First-principles data

compound & symmetry & theory & lowest optical phonon at the zone centre (negative if imaginary) [cm⁻¹] \\
\hline
Nb7Mn & I4/mmm & PBEsol & 116.5 \\